Computed values

HSE06 ΔSCF on r²SCAN+rVV10 geometries gives a surface Hf atom (bonded to 6 O, and to Cl of the adsorbate; 3.1 Å below the adsorbate-free surface's top heavy atom) beside intact adsorbed SiCl4 on amorphous HfO₂ with a surface OH density of 6.7 nm⁻² (coverage 0.84 per nm²) (remark: its lab check passed, but had no case like this; one small patch, and a learned potential made the glass; its calibration, in a metal, may not carry over; at best metastable, as a reacted form is lower; less sure for a transition metal in a compound) a core-level Hf 4f7/2 binding energy (from the vacuum level of the adsorbate-free surface, calibrated to one measured line) of 21.10 eV.